We ran PBEsol on HSE06 geometries on a Cr_{Hf} center in monoclinic HfO₂ (#14) (charge +2, spin 1, about C1 symmetry, nucleus: Hf with 7 O at 2.01 to 2.29 Å, 3.93 Å from the atom with the most spin) (remark: a lower, rearranged state exists; not a gapped ground state in this method) and found that its net spin within the atom's Voronoi cell is -0.008 electrons.
When the gas-phase dissociative electron attachment e⁻ + tBuCOOH → (CH3)3CCO⁻ + OH (parent molecule: pivalic acid) is calculated with B2GP-PLYP-D3(BJ)//ωB97X-D3(BJ) (remark: not checked against measurements), the thermochemical threshold at 0 K is 4.16 eV.
We ran rev-vdW-DF2 on splitting of CH₃C(O)₂CHC(CH₃)O* into co-products CH₃C(CH)O* and CH₃C(O)O* on the (321) face of molybdenum and found that its d(C–C) at the saddle point for the bond being cleaved is 2.12 Å, its transition-state imaginary-mode wavenumber with immobile slab atoms, sign dropped is 244 cm-1, its Bader charge on the adsorbate in the transition state (net) is -2.10 e and its E_ZPE(TS) − E_ZPE(IS) is -0.09 eV.
We ran harmonic transition-state theory on r2SCAN+rVV10//rev-vdW-DF2 on the reaction Ni(CH2CHCH2)(Cp)* → Ni(cyclo[CCHCHCHCH])(CH2CHCH2)* + H* on Al/Ni-terminated NiAl(110) (remark: the same calculation in rev-vdW-DF2 missed its lab check on barriers) and found that its log₁₀ of the forward rate constant kf (s⁻¹) at 200 °C is 6.1, its log₁₀ of the forward rate constant kf (s⁻¹) at 300 °C is 7.1, its log₁₀ of the forward rate constant kf (s⁻¹) at 400 °C is 7.9, its log10 of the reverse reaction rate per site in s⁻¹ at unit coverages and 300 °C is -2.3 and its log10 of the reactive sticking probability at 300 °C is -4.1.
When CO on W(110) precovered with 0.5 ML O in threefold hollow sites, (2×1) cell (non-dissociative adsorption, θ = 0.88 nm⁻²) is calculated with vdW-DF2 (remark: not checked against measurements), the adsorption energy, negative when adsorption is favourable is -0.91 eV.
When wurtzite GaN with Nd on 16.7% of the cation sites (stress-free, one quasi-random Ga40Nd8N48 cell) is calculated with DFT (LDA) (remark: not checked against measurements), the thickness coupling coefficient kt² is 3.5 %.
When SiHCl3 adsorbed on Si0.5Ge0.5(100)-(2×1), with one H on each dimer atom (1.22 nm² cell, gas at 10 Pa) is calculated with transition-state theory on optB88-vdW//r2SCAN+rVV10 (remark: not checked against measurements; one random arrangement of the alloy), the base-10 logarithm of the equilibrium fractional coverage of the intact adsorbate at 250 °C, without reactions is -8.5.
We ran PBE0-D3(BJ)/SMD//B3LYP-D4 on the cleavage of the Si–O bond in the Hf silicate model cluster Si(OH)₃-OHf(OH)₃ by aqueous HF₂⁻ (explicit solvation by 3 further H2O, 1 mol dm⁻³ etchant, by an associative mechanism) (remark: this method missed its lab check; the change with temperature is unreliable; the metal has fewer neighbors than in many solids, so may react far more easily than its film; the metal may hold too few waters; forms with a further bridge, which can be much lower, were left out) and found that its log10 of the per-bond transition state theory rate in s⁻¹ at 80 °C in 1 M etchant is 3.7.
We ran RPBE//rev-vdW-DF2 on H atom adsorbed on Ru(0001) at a Cl precoverage of 5.9 nm⁻² (surface cell area 1.02 nm²) (remark: the same calculation in rev-vdW-DF2 missed its lab check on clean surfaces) and found that its formation energy relative to H₂(g) is -0.26 eV and its weakening of adsorption relative to the clean surface (positive if weaker) is 0.21 eV.
We ran RPBE + Boltzmann transport on Ni₃Si (#221) (remark: the same calculation in r2SCAN missed its lab check) and found that its ρph(295 K) is 43.3 μΩ-cm, its ρph(373 K) is 49.5 μΩ-cm and its ρph(673 K) is 66.0 μΩ-cm.
When the band of the C-C stretch of CH bonded to two C (mixed with the bend of CH bonded to two C; the highest in wavenumber of 4 such; 2 modes per cell) at the reacting site after the step O-H* + SiPh(OMe)3 → O-SiPh(OMe)2* + MeOH on α-cristobalite SiO₂(101) with a single-silanol density of 4.9 nm⁻² (cell area 1.6 nm²) is calculated with rev-vdW-DF2 (remark: the product may have lower forms), the ⟨d⟩ of the stretching bonds is 1.399 Å.
When an O atom (bonded to 1 In, 1 Ga and 2 Zn; 3.54 Å from the defect) at interstitial H (charge -1; as a hydroxyl; nearest metals Zn at 2.4 Å, Zn at 2.6 Å, Ga at 2.7 Å, In at 2.8 Å and In at 2.8 Å) in amorphous indium gallium zinc oxide with an atomic ratio of In:Ga:Zn = 4:2:3 is calculated with HSE06 on r2SCAN geometries (remark: such values missed their lab check; a learned potential made the glass; metals trap two of the electrons, and in HSE06 such forms are almost never as stable as charge +1), the oxygen-17 quadrupolar coupling C_Q is -2.76 MHz.
When an Al_{N} center in w-AlN (charge 0, spin 1, about C3v symmetry, nucleus: Al with 4 Al at 2.29 to 2.33 Å, part of the defect and with the most spin) is calculated with DFT-HSE06 (remark: the isotropic part lacks core polarization), the smallest-magnitude principal component of A(²⁷Al) is 23.5 MHz, the intermediate-magnitude principal value of the ²⁷Al hyperfine tensor is 23.5 MHz and the aluminum-27 A-tensor principal value with the largest magnitude is -69.9 MHz.
When an O atom (bonded to 2 Ga and 1 Zn; 2.91 Å from the defect) at an O vacancy holding two H (charge 0; as two H on metals; the missing O was bonded to 2 Ga and 2 Zn; nearest metals Ga at 1.8 Å, Zn at 2.1 Å, Ga at 2.7 Å, Zn at 2.7 Å and Zn at 3.6 Å) in InGaZnO₄ (amorphous, low density, 5.24 g/cm³) is calculated with LAK on r2SCAN geometries (remark: such values missed their lab check; a learned potential made the glass; includes a lasting rearrangement of the glass), the oxygen-17 quadrupolar coupling C_Q is 5.24 MHz.
When an O atom (bonded to 3 Ga at 1.88 to 1.99 Å) in non-crystalline Ga₂O₃ (sample 1, generated by quenching, no defect introduced) is calculated with r2SCAN with semicore states (remark: such values missed their lab check; a learned potential made the glass), the oxygen-17 quadrupolar coupling C_Q is -3.25 MHz.
When the reaction Si-CH3 + H2 → Si-H + CH4 of one molecule with one Si-CH3 bond in porous organosilicate glass (SiCOH) with a CH3:Si ratio of 2:3 (Si₂₇C₁₈O₄₅H₅₄ model) (one bond chosen as representative, 1.83 Å long, coordination 3 O + 1 C at the attacked Si and 3 H + 1 Si at the leaving C, angles to the bond at that C 110°, 110°, 112°) is calculated with rev-vdW-DF2 on r2SCAN+rVV10 geometries (remark: barely checked against measurements; the glass is a bond-switching model; other bonds change too; probably about 0.2 eV too low, to judge by coupled cluster on molecules), the TS energy (relative to the isolated molecule and bare glass) is 2.94 eV and the barrier height from the molecule's lowest-energy configuration adjacent to the bond is 3.04 eV.
When the gas-phase dissociative electron attachment e⁻ + CHF2CN → CF2CN + H⁻ (parent molecule: difluoroacetonitrile) is calculated with B2GP-PLYP-D3(BJ)//ωB97X-D3(BJ) (remark: not checked against measurements), the thermochemical threshold at 0 K is 3.55 eV.
When an ordered monolayer of the thiol C11H25NS (R-SH → RS* + H*, R = 11-aminoundecyl, H* on a surface anion) on adsorbate-free α-Al₂O₃(0001) (5.11 molecules per square nanometre, with 1 in the computational cell) is calculated with optB88-vdW on rev-vdW-DF2 geometries (remark: not checked against measurements), the ΔE_rxn per molecule (vs uncoated surface + gas, negative if favourable) is -2.81 eV.
When the aqueous cleavage of the Si-Si bond of Si(OH)-Si at a corner of a ten-atom cage cut from silicon and capped with H, as on a (111) face (a cluster model of silicon) by water (neat H₂O, associative path, 3 added explicit H₂O) is calculated with PBE0-D3(BJ)/SMD//B3LYP-D4 (remark: this method missed its lab check), the ΔG of the reactant complex vs. separated reactants (25 °C) is 9.3 kJ mol⁻¹, the ΔG for forming the first intermediate, an adduct, from the separate reactants at 25 °C is 85.0 kJ mol⁻¹, the ΔG(IM2) relative to isolated reactants (bond cleaved, new group on central atom, T = 25 °C) is 101.2 kJ mol⁻¹ and the product-complex free energy at 25 °C, referenced to the free reactants is -39.9 kJ mol⁻¹.
We ran PBEsol (partly with r2SCAN force constants) + T-matrix and Boltzmann transport on an As_{Mg} center in MgO (#225) (charge state +3, free-carrier scattering neglected, defect concentration 1 × 10²⁰ cm⁻³) (remark: the same calculation in r2SCAN missed its lab check on dopants that give free carriers; the defect's scattering is probably a little low) and found that its lattice thermal conductivity κL at 200 K is 56.9 W/(m·K), its lattice thermal conductivity κL at 400 K is 30.4 W/(m·K) and its lattice thermal conductivity κL at 600 K is 20.4 W/(m·K).
When a C atom (bonded to N and 3 C) of gaseous (tert-butylimido)tris(diethylamido)niobium (Nb(NtBu)(NEt2)3) (isolated gas-phase molecule) is calculated with r2SCAN ΔSCF on r2SCAN+rVV10 geometries (remark: its lab check passed, but lacked some of these elements), the carbon 1s ionisation energy referred to the vacuum level and calibrated against one measured line is 290.82 eV, the ΔEB(C 1s) relative to C bound to 4 H in CH₄(g) is -0.02 eV, the C 1s XPS shift due to initial-state effects, relative to C with 4 bonded H neighbors in CH₄ vapor is 1.54 eV and the final-state effect on the C 1s core-electron binding energy shift from C bonded to 4 H in gaseous CH₄ is -1.56 eV.
When an N atom (in C6H18HfN3; bonded to 2 C and Hf; one of 3 alike) of the adsorbed product of the step Si-H* + Hf(NMe2)4 → Si-Hf(NMe2)3* + HNMe2 on H-terminated 4H-SiC(0001) (one H per surface Si) (1.02 nm⁻² coverage) is calculated with r2SCAN ΔSCF on r2SCAN+rVV10 geometries (remark: its lab check passed, but had no case like this; the product may have lower forms), the N 1s BE (vs. E_vac of the adsorbate-free surface, one-point calibration to experiment) is 403.26 eV.
We ran ωB97M-V//ωB97X-D3(BJ) on the gas-phase dissociation TiCl3(NEtMe) → TiCl2(NEtMe) + Cl (remark: not checked against measurements) and found that its dissociation energy at 0 K is 3.97 eV.
We ran HSE06 on r2SCAN+rVV10 geometries on a freestanding (010)-oriented Hf₀.₅Zr₀.₅O₂ thin film 6 cation layers thick, cut from the ferroelectric orthorhombic Pca2_1 phase ([001] polar axis, layer-by-layer Hf/Zr ordering, adsorbate-free (1×2) cell) (remark: this method missed its lab check; it may have no barrier to the lower form; only metastable; the k-mesh can miss a band edge) and found that its average bulk-referenced IP of the two surfaces is 8.48 eV.